Calculations on monoclinic ZnCd2C3N6 (space group C2/m, monoclinic) ((010)-plane biaxial strain: +2%) with GGA-PBEsol yield a computed bandgap energy of 1.99 eV.
Calculations on Cu3AsTe4 (space group I-42m) with PET-OMat-S (machine-learned potential) yield an elastic stiffness coefficient c44 of 20.79 GPa, a Poisson's ratio (Voigt–Reuss–Hill average) of 0.366, a longitudinal sound velocity vl (polycrystalline) of 3.511 km s⁻¹, a transverse elastic wave velocity in the polycrystal of 1.612 km s⁻¹ and a Debye temperature from elastic constants of 179.9 K.
Calculations on monoclinic CdSnBiSb (space group Cm, monoclinic) with HSE yield an atomic volume of 36.7 Å³/atom.
With GGA-PBEsol, we obtain for monoclinic Mo5W (space group C2/m, monoclinic) an atomic volume of 15.4 Å³/atom.
Calculations on cubic TaV2Ru (space group F-43m, cubic) with PET-OMat-S (machine-learned potential) yield a lowest Γ-point phonon frequency excluding acoustic modes (imaginary reported as negative) of 195.4 1/cm.
Calculations on PbMg4Te2Se3 (space group Cm) with HSE yield an E_form of -1.05 eV/atom.
Calculations on orthorhombic Ca4MgTe5 (space group Immm, orthorhombic) with HSE yield an atomic volume of 31.2 Å³/atom.
Calculations on tetragonal CdZr3N4 (space group I4/mmm, tetragonal) with GGA-PBEsol yield a computed bandgap energy of 0.00 eV.
Calculations on tetragonal TiFe2Cr (space group P4/mmm, tetragonal) with rSCAN (remark: doubtful: it includes the strain energy of another functional's geometry) yield an E_form of 0.10 eV/atom.
With r2SCAN+D3(BJ)-ATM, we obtain for rhombohedral V2GaN (space group R-3m, rhombohedral) an average DOS within approximately ±0.2 eV of the Fermi level of 0.937 states/eV per atom and an average Fermi velocity of 3.191 10⁵ m/s.
Calculations on tetragonal GaB2N2P (space group I-4m2, tetragonal) (with the lattice vectors of AlB2N2P) with WC yield a computed minimum direct band gap of 0.916 eV.
With GGA-PBEsol, we obtain for tetragonal VNi8 (space group I4/mmm, tetragonal) an elastic stiffness coefficient c13 of 197.7 GPa, an elastic stiffness coefficient c33 of 315.6 GPa, an elastic stiffness coefficient c44 of 150.3 GPa, a max. atomic spin moment ms of 0.225 Bohr magnetons, a Poisson's ratio (Voigt–Reuss–Hill average) of 0.308 and a longitudinal sound velocity vl (polycrystalline) of 6.411 km s⁻¹.